Computed values

formula; case; theory; remark; result
polar orthorhombic (Pca21) HfO2 with Al on 12.5% of the cation sites and Nb on 12.5% of the cation sites; no applied stress, one SQS realization with cell contents Hf24Al4Nb4O64; r2SCAN+rVV10; not checked against measurements; theoretical energy gap (counting any defect levels) 3.48 eV
polar orthorhombic (Pca21) ZrO2 with Ba on 3.12% of the cation sites and compensating vacancies on 1.56% of the O sites; biaxially strained (-3%) (111) film, single Zr31BaO63 SQS, coherent polarization reversal, O-crossing path through Pbcm (cation planes traversed); HSE06 on r2SCAN+rVV10 geometries; -; theoretical energy gap (at the transition state) 5.04 eV
monoclinic HfO2, space group P21/c, doped with barium (3.12% of cation sites) and containing 1.56% compensating oxygen vacancies; epitaxially strained to the (001) plane of the polar phase at +1% biaxial strain, in its own lowest-energy orientation, single Hf31BaO63 SQS; HSE06 on r2SCAN+rVV10 geometries; not checked against measurements; theoretical energy gap (counting any defect levels) 5.68 eV
layered hexagonal (held flat) Al0.75Sc0.25N with Ga on 16.7% of the cation sites; clamped to the wurtzite phase's (0001) plane at -1% biaxial strain, one quasi-random Al28Sc12Ga8N48 cell; r²SCAN; the same calculation in HSE06 missed its lab check; theoretical energy gap (counting any defect levels) 2.32 eV